Calculated properties

| formula | system | functional | remark | result |
|---|---|---|---|---|
| AlH2(N(CH3)2) on NiAl(100) terminated by aluminum | - | rev-vdW-DF2 | this method missed its lab check on binding energies | Gibbs adsorption energy within the harmonic approximation at 200 °C and 10 Pa -1.61 eV; Gibbs adsorption energy within the harmonic approximation at 300 °C and 10 Pa -1.32 eV; Gibbs adsorption energy within the harmonic approximation at 400 °C and 10 Pa -1.02 eV |
| Al(iPr-amd)I2 adsorbed on Al-terminated θ-CuAl2(001) | iPr-amd: N,N'-diisopropylacetamidinate | r2SCAN+rVV10//rev-vdW-DF2 | the same calculation in rev-vdW-DF2 missed its lab check on binding energies; some starts fell apart, so it may be short-lived | Gibbs adsorption energy within the harmonic approximation at 200 °C and 10 Pa 0.20 eV |
| Al(CH3CH(CH2)CH3)2(hfac) adsorbed on Al/Cu-terminated η2-CuAl(001) (axes b < c < a) | hfac: hexafluoroacetylacetonate | r2SCAN+rVV10//rev-vdW-DF2 | the same calculation in rev-vdW-DF2 missed its lab check on binding energies | Gibbs adsorption energy within the harmonic approximation at 200 °C and 10 Pa -1.67 eV; Gibbs adsorption energy within the harmonic approximation at 300 °C and 10 Pa -1.34 eV; Gibbs adsorption energy within the harmonic approximation at 400 °C and 10 Pa -1.00 eV |
| AlH2F* on Al-terminated Ni2Al3(10-11) | - | rev-vdW-DF2 | this method missed its lab check on binding energies | Gibbs adsorption energy within the harmonic approximation at 200 °C and 10 Pa -1.00 eV; Gibbs adsorption energy within the harmonic approximation at 300 °C and 10 Pa -0.74 eV; Gibbs adsorption energy within the harmonic approximation at 400 °C and 10 Pa -0.49 eV |